Calculated properties

r2SCAN run on tetragonal Ca2IrC (P4/mmm) finished: magnetic moment = 0.10 μB/atom
r2SCAN+rVV10 run on monoclinic Tl2ThI4Br2 (C2/m) finished: EFG Vzz (I) = -7.43 ×10²¹ V/m², I-site field-gradient asymmetry parameter = 0.29, absolute value of the nuclear quadrupole coupling constant of iodine = 124 MHz, max. NQR freq. (I) = 36.5 MHz, EFG Vzz (Br) = 2.63 ×10²¹ V/m², Br-site field-gradient asymmetry parameter = 0.33